DFT results

Within HSE06-D3(BJ) on r2SCAN+rVV10 geometries, one N₂ molecule on free-standing 1L 1H-MoS₂ with a closest-spaced pair of S vacancies, one in the upper and one in the lower face (remark: r2SCAN+rVV10 missed its lab check on the few such cases measured; one such state, which may not be the lowest) is found to have an energy relative to the free gas (chemisorbed) of -2.61 eV.
one He atom on free-standing monolayer 1H-MoSe2 with O in place of one Se of the upper face was studied in HSE06-D3(BJ) on r2SCAN+rVV10 geometries (remark: r2SCAN+rVV10 missed its lab check on the few such cases measured; partly strain, at r2SCAN+rVV10's lattice constant), where its energy relative to the free gas (at the transition state for passing through) equals 4.73 eV and its barrier to pass through the sheet from its physisorption well on the upper side equals 4.76 eV.